Crystal & Symmetry & Functional & Volume [Å^3/atom] \\
\hline
SnCuAg$_2$ & I$\bar{4}$m2 & r²SCAN & 17.3 \\